ScCuGa$_2$(010) slab (Cmcm, No. 63), t$_{film}$ = 9.6 Å by DFT (PBEsol) -> DOS within ~0.2 eV of E$_F$ 0.487 states/eV per atom
UTcC$_2$(001) slab (Pnma, No. 62), t$_{film}$ = 16.4 Å by rVV10+SOC -> DOS within ~0.2 eV of E$_F$ 1.387 states/eV per atom
PtNi$_3$Si$_4$(010) slab (P2$_1$/m, No. 11), t$_{film}$ = 3.4 Å by DFT (PBEsol) -> DOS within ~0.2 eV of E$_F$ 0.476 states/eV per atom
BaSrPtSi (R3m, No. 160) by DFT (PBEsol) -> DOS within ~0.2 eV of E$_F$ 0.807 states/eV per atom, average Fermi velocity 2.618 10⁵ m/s